DFT-r2SCAN run on amorphous-phase InGaZnO4, Ga atom (bonded to 5 O; 3.88 Å from the defect) at interstitial H (charge -1; as H on metal; nearest metals Ga at 1.6 Å, Zn at 1.8 Å, Ga at 2.9 Å, In at 3.0 Å and Ga at 3.2 Å) (remark: not checked against measurements; a learned potential made the glass; usually not the lowest form at this charge; without the cell's charged background, about 0.2 eV higher per unit of positive charge; with the core hole its sign may differ) finished: initial-state Ga 1s binding-energy shift (relative to its element's mean in the defect-free film) = 0.06 eV, initial-state Ga 1s binding-energy shift (relative to the same atom without the defect) = -0.26 eV
DFT-r2SCAN run on amorphous-phase Ga2O3, Ga atom (bonded to 4 O; 3.61 Å from the defect) at an O vacancy holding one H (charge +1; as H on metal; the missing O was bonded to 3 Ga; nearest metals Ga at 1.8 Å, Ga at 1.9 Å, Ga at 2.4 Å, Ga at 3.3 Å and Ga at 3.6 Å) (remark: not checked against measurements; a learned potential made the glass; without the cell's charged background, about 0.2 eV higher per unit of positive charge; with the core hole its sign may differ) finished: initial-state Ga 1s binding-energy shift (relative to its element's mean in the defect-free film) = -0.33 eV, initial-state Ga 1s binding-energy shift (relative to the same atom without the defect) = 0.34 eV